With HSE06 ΔSCF on r2SCAN geometries, we obtain for an O atom (neighbours Zn at 1.88 Å (which has 3 O), Zn at 2.00 Å (4 O), Zn at 2.03 Å (4 O), Zn at 2.06 Å (5 O)) in low-density a-InGaZnO₄ (ρ = 5.24 g/cm³) (non-defective cell, melt-quench realization 5) (remark: not checked against measurements; a learned potential made the glass) a core-level O 1s binding-energy shift (relative to its element's mean in the defect-free film) of 0.21 eV.

With HSE06 on r2SCAN geometries, we obtain for an H atom (neighbours Zn at 1.70 Å (which has 3 O), In at 2.04 Å (4 O); nearest O at 2.66 and 2.71 Å) at an O vacancy holding one H (charge 0; as H on metal; the missing O was bonded to 1 In, 1 Ga and 1 Zn; nearest metals Ga at 1.7 Å, In at 1.8 Å, Zn at 2.1 Å, Ga at 3.5 Å and Zn at 3.6 Å) in amorphous In-Ga-Zn-O (In:Ga:Zn = 1:4:1) (remark: a learned potential made the glass; it may ionize in a larger cell; this form is never the stable one in HSE06) a net s spin on the atom (in its PAW sphere) of 0.073 electrons.

With HSE06 + Boltzmann transport with a constant mean free path, we obtain for NiAs-type CuSn (P63/mmc) (r2SCAN structure) (remark: the same calculation in r2SCAN missed its lab check) an ordinary weak-field Hall coefficient at 295 K (negative if electron-like) (field along a) of -0.415 ×10⁻¹⁰ m³/C, an ordinary weak-field Hall coefficient at 295 K (negative if electron-like) (field along c) of -0.921 ×10⁻¹⁰ m³/C and an ordinary weak-field Hall coefficient at 295 K (negative if electron-like) (averaged over directions) of -0.584 ×10⁻¹⁰ m³/C.

Calculations on the gas-phase ion-pair formation e⁻ + Ir(C5Me5)(cod) → Ir(C5Me5)⁻ + cod⁺ + e⁻ (cod: 1,5-cyclooctadiene) with PBE0-D3(BJ)//ωB97X-D3(BJ) (remark: not checked against measurements) yield a thermochemical threshold energy at 0 K of 12.77 eV.

Calculations on Ta((CH3)3CN)(N(CH3)2)2(NH3) adsorbed on N-terminated ε-TaN(10-11) with rev-vdW-DF2 yield a shortest bond from adsorbate Ta to surface N of 2.26 Å, a shortest bond from adsorbate Ta to surface Ta of 2.94 Å, a shortest bond from adsorbate H to surface Ta of 2.25 Å, a shortest bond from adsorbate N to surface Ta of 2.21 Å, a longest C-C bond length within the adsorbate of 1.55 Å and a longest Ta-N bond length within the adsorbate of 2.36 Å.

Calculations on C on N's site in wurtzite AlN (P63mc) (charge +1, spin 1, about C1 symmetry) with PBEsol on HSE06 geometries (remark: such values missed their lab check; not corrected for spin contamination; values under 150 MHz may be the supercell's) yield a zero-field splitting D (spin-spin part only) of 11270 MHz and a size of the zero-field splitting E (spin-spin part only) of 51 MHz.

Calculations on an In atom (bonded to 6 O at 2.12 to 2.46 Å) in amorphous In-Ga-Zn-O (In:Ga:Zn = 2:2:1) (non-defective cell, melt-quench realization 4) with r2SCAN with semicore states (remark: such values missed their lab check, which had only other elements; a learned potential made the glass) yield a quadrupole coupling C_Q of ¹¹⁵In of 212 MHz.

Calculations on Au substituting for Si at the Σ7 (321)[-111] symmetric tilt grain boundary in diamond-cubic Si (substituting on the most compressed Si site, charge 0, one solute atom per 1.66 nm²) with r²SCAN (remark: not checked against measurements) yield a segregation energy from a substitutional site in bulk Si (negative if bound) of -0.52 eV.

With scalar-relativistic r2SCAN, we obtain for a free pair of neutral chlorine and xenon atoms (lowest electronic state found, unrestricted calculation) an expectation value of S² (0.6 Å apart) of 3.76, an expectation value of S² (0.7 Å apart) of 3.76, an expectation value of S² (0.8 Å apart) of 3.76, an expectation value of S² (0.9 Å apart) of 0.75, an expectation value of S² (1 Å apart) of 0.75 and an expectation value of S² (1.1 Å apart) of 0.75.

Calculations on the gas-phase reaction Cl2 → 2 Cl with RPBE//PBE0-D3(BJ) (remark: not checked against measurements) yield a reaction enthalpy at 298 K of 241.7 kJ/mol.

Calculations on H at the Σ3 (112)[1-10] symmetric tilt grain boundary in bcc W (one solute atom per 0.74 nm²) with RPBE (remark: only its sign in r2SCAN was checked against measurements) yield a Rice-Wang change in the work of separation per solute atom (negative if embrittling) (solute at its most stable site on either fracture surface) of -1.31 eV.

Calculations on the recoil ejection of O from the surface of initially bare TiN(100), then modified (N replaced by O: 2.8 per nm²) (PKA: O with 5 O–Ti bonds to the surface, depth from topmost atom: 0.14 Å, E_PKA = 9.485 eV, direction: outward normal, cell: 0.71 nm², temperature: 0 K, one trajectory) with r2SCAN molecular dynamics yield a rise of the O (at 49.74 fs) of 3.56 Å and a rise of the O (at 62.43 fs) of 4.09 Å.